Simulation summary

HfO2 [Pca21], C on O's site next to F on O's site, charge 0, spin 1/2, on the O site with 3 Hf at a mean 2.10 Å and the O site with 4 Hf at a mean 2.18 Å, about C1 symmetry, nucleus: Hf with 6 O at 2.04 to 2.29 Å and 1 C at 2.23 Å, 2.23 Å from the atom with the most spin by PBEsol on HSE06 geometries (remark: this charge is never the stable one; the electron may be partly the host's own; the isotropic part lacks core polarization) -> isotropic ¹⁷⁷Hf hyperfine coupling a 39.9 MHz, axial ¹⁷⁷Hf hyperfine coupling b (A∥ = a + 2b) 6.14 MHz